ordered Cd₀.₇₅Zn₀.₂₅Se [P3m1] (+4.5% [112̄0] uniaxial strain) was studied in SCAN, where its theoretical bandgap energy equals 1.00 eV.
Within r2SCAN meta-GGA, Sc3TiN4 [Pm-3m] (+1.5% biaxial strain in the (110) plane) is found to have a theoretical bandgap energy of 0.00 eV.